Calculated properties

Task: estimate the PBEsol result for W4S7Se in Cm (remark: doubtful: it includes the strain energy of another functional's geometry).
Answer: energy of formation -0.88 eV per atom